Computed values

| Compound | Symmetry | System | Functional | Remark | Result |
|---|---|---|---|---|---|
| clean β-Ga2O3(010) | - | reaction GaCl3* + NMe3(g) → GaCl3(NMe3)* at a top Ga atom (originally bonded to 3 O), 1.37 nm² surface cell | HSE06-D3(BJ)//r²SCAN+rVV10 | not checked against measurements; a state may be metastable; the surface is metastable, as it has a lower form | ligand-uptake reaction energy -0.80 eV |
| clean β-Si3N4(0001) surface | - | N atom (bonded to 2 C and Zr, and to Si of the surface; one of 3 alike) of intact adsorbed Zr(NEtMe)4, surface concentration Γ = 0.67 nm⁻² | HSE06 ΔSCF on r²SCAN+rVV10 geometries | not checked against measurements; the surface is metastable, as it has a lower form; partly dissociated, with a bond stretched by over 18% | shift in nitrogen 1s binding energy from that of nitrogen bonded to 2 C and Zr in gaseous tetrakis(ethylmethylamino)zirconium 1.90 eV |
| Ir(CH2CHCHCH2)Cp adsorbed on Ir(111) precovered with 5.6 NH per nm² | - | surface cell area 1.61 nm² | rev-vdW-DF2 | this method missed its lab check on clean surfaces; the layer has a lower arrangement that the search missed; the search may have missed a lower arrangement of the layer; it binds differently on the clean surface | change in adsorption energy relative to the clean surface (positive = weaker binding) 0.13 eV |
| wurtzite GaN | P63mc | Ge on Ga's site next to a vacancy of Ga, net spin 2 μB at charge 0 and 1 μB at charge -1 | DD-r²SCAN | such values missed their lab check | free-to-bound emission linewidth at 0 K (electron capture in charge state 0) 0.42 eV |
| BP (space group F-43m) doped with Se to 1.3×10²¹ cm⁻³ (3.12% substitution of P) | - | neutral dopants in a periodic supercell, undoped r2SCAN lattice parameters, without SOC | TASK on r²SCAN geometries | not checked against measurements | E_F relative to the CB edge (undoped host, equal number of excess electrons, jellium countercharge) 0.318 eV |
| reaction Ru(hfac)2(CO)2* → Ru(hfac)2(CO)* + CO* on Ru(0001) precovered with 0.6 hfac per nm² | - | 1.59 nm² cell, hfac: hexafluoroacetylacetonate | harmonic transition-state theory on r²SCAN+rVV10//rev-vdW-DF2 | the same calculation in rev-vdW-DF2 missed its lab check on clean surfaces' barriers; any barrier to entering the layer is left out; may be too fast, as any rise to the separated fragments isn't counted | log₁₀ of the reaction probability per gas-surface collision at 300 °C, without blocking by the layer 0.0 |
| AlN | - | nearest-neighbor Sc_Al–Li_Al pair, charge +1, spin 3/2, about Cs symmetry, nucleus: N with 2 Al at 1.86 Å, 1 Li at 1.99 Å and 1 Sc at 2.03 Å, 3.28 Å from the atom with the most spin | HSE06 hybrid DFT | - | ¹⁴N A-tensor eigenvalue of smallest magnitude 3.01 MHz; ¹⁴N HFC principal value A_ii (second largest in magnitude) 3.75 MHz; largest-magnitude principal value of the ¹⁴N hyperfine tensor 12.5 MHz; core-polarization correction to the ¹⁴N Fermi-contact hyperfine coupling -4.36 MHz |
| perovskite cell of 8 BaTiO3 units with co-substitution of 4 Ba by Na and 4 Ti by Nb | - | one SQS, stress-free, space group Cc, pseudocubic axes a ≤ b ≤ c, single domain at 0 K and fixed strain | r²SCAN+rVV10 with PBEsol's Born charges and ε∞ | this method missed its lab check; a very soft mode makes the permittivity uncertain along one axis; the cell is polar, so this may be a frozen ferroelectric's response; its force constants are noisier than usual | directionally averaged static relative permittivity ε_r 85.8; static k-value in the a direction 133; b-axis static k value 62.0; zero-frequency relative permittivity for E ∥ c 62.0 |